DFT results

clean tungsten (110) surface, reaction HfCp2Cl2 → C10H9Cl2Hf* + H* (by C-H scission; HfCp2Cl2 = dichlorobis(cyclopentadienyl)hafnium) at a full inhibitor layer of (dimethylamino)trimethylsilane (bound by SiMe3(NMe2) → SiC5H14N* + ½ H2; 2.0 per nm²), at a gas pressure of 10 Pa, in a 1.48 nm² simulation cell / transition-state theory on optB88-vdW//r2SCAN+rVV10 (remark: not checked against measurements; from a constrained structure, not a true saddle; the inhibitors move aside, over an unknown barrier; the top may be a constrained point on the way into the layer; with estimated vibrations) / log10 of the net rate per site in s⁻¹, ignoring competing reactions (150 °C): -2.3 / log10 of the net rate per site in s⁻¹, ignoring competing reactions (250 °C): -2.2 / log10 of the net rate per site in s⁻¹, ignoring competing reactions (350 °C): -2.1